Calculated properties

compound & functional & work of separation [J/m²] & shortest distance across [Å] & interface dipole [eV] \\
\hline
NaCl (100) covered by NaBiO$_{3}$ (0001) & r²SCAN+rVV10 & 0.266 & 2.58 & -1.13 \\